Computed values

1. Fm-3m NbN(100) on P-3m1 CaCd2Sb2(0001): r²SCAN+rVV10 with HSE06 band edges (remark: this method failed a lab check: a barrier's change between two metals on one substrate) Ec − EF at the interface 0.19 eV, EF − Ev at the interface 0.39 eV
2. barium metasilicate (001) [P212121] on a KYS2(10-14) [R-3m] substrate: r²SCAN+rVV10 separation work 0.59 J m-2, shortest nearest-neighbour distance across the interface 2.19 Å, interfacial dipole -1.15 eV
3. a-ZrO2 with a crystalline titanium overlayer, with 7 interfacial O atoms per nm²: r²SCAN with HSE06 band edges (remark: a learned potential made the glass; doubtful) EF − Ev at the interface 4.14 eV
4. SrAg5(0001) [P6/mmm] on a sodium arsenide (0001) [P63/mmc] substrate: r²SCAN+rVV10 (remark: this method failed a lab check: work of separation) separation work 0.77 J m-2
5. ScGa3 in contact with aluminum nitride (10-10): r²SCAN with HSE06 band edges (remark: this method failed its lab check) Ec − EF at the interface 2.62 eV, EF − Ev at the interface 2.99 eV
6. strontium metaantimonate (10-11) [P-31m] covered by SrMg(110) [Pm-3m]: r²SCAN+rVV10 with HSE06 band edges (remark: this method failed a lab check: a barrier's change between two metals on one substrate) Ec − EF at the interface 0.35 eV, EF − Ev at the interface 4.50 eV
7. Ti3B4(001) [Immm] on a tungsten carbide (10-10) [P-6m2] substrate: r²SCAN+rVV10 separation work 4.22 J m-2, shortest nearest-neighbour distance across the interface 1.72 Å, contact potential difference Φ(film) − Φ(substrate) -1.77 eV
8. dinickel boride (211) [I4/mcm] on a Nb5Te4(110) [I4/m] substrate: r²SCAN+rVV10 separation work 1.95 J m-2, shortest nearest-neighbour distance across the interface 2.25 Å, contact potential difference Φ(film) − Φ(substrate) 1.28 eV
9. carbon(110) [Fd-3m] on a ruthenium dioxide (100) [P42/mnm] substrate, which rearranged: r²SCAN+rVV10 (remark: this method missed its lab check) film material's bulk static relative permittivity normal to the interface 5.79, bulk high-frequency dielectric constant of the film material along the film normal 5.79
10. amorphous Hf0.9Tm0.1O1.95 on 4H-SiC: r²SCAN with hybrid band edges (remark: a learned potential made the glass; this method failed a lab check: barrier for electrons; 4f levels left out) CBO (insulator minus the semiconductor) 0.715 eV
11. Ti2AlC(0001) [P63/mmc] on a Ge2As2Te5(0001) [P-3m1] substrate: r²SCAN+rVV10 shortest nearest-neighbour distance across the interface 2.64 Å, interfacial dipole 0.54 eV
12. Pnma HfSi(001) on P41212 SiO2(100): r²SCAN+rVV10 with HSE06 band edges (remark: this method failed a lab check: a barrier's change between two metals on one substrate) Ec − EF at the interface 3.19 eV, EF − Ev at the interface 4.36 eV
13. BaSnO3/Sr0.5Ca0.5Zr0.75Hf0.25O3 on BaSnO3(001): a dielectric-dependent hybrid+SOC (remark: this method failed a lab check: barrier for electrons) Ec(second layer) - Ec(first layer) 3.013 eV
14. AlInAs2(112) [P-4m2] [zincblende (110)]/cadmium tin arsenide (110) [I-42d] heterostructure, lattice match 3: r²SCAN+rVV10 (remark: not checked against measurements) Ev(film) - Ev(substrate) -0.24 eV, Ec(film) - Ec(substrate) 0.89 eV
15. Pm-3n V3Sb(100) on Cmce KO(110): r²SCAN+rVV10 shortest nearest-neighbour distance across the interface 1.73 Å, interfacial dipole 3.27 eV
16. strontium orthovanadate (0001) [R-3m] on a niobium pentoxide (100) [C2/c] substrate: r²SCAN+rVV10 separation work 1.02 J m-2, shortest nearest-neighbour distance across the interface 1.96 Å, interfacial dipole -2.95 eV